DFT results

Compound	Theory	Magnetic moment [Bohr magnetons per atom]
double perovskite La₂CoPtO₆	r2SCAN+U	0.00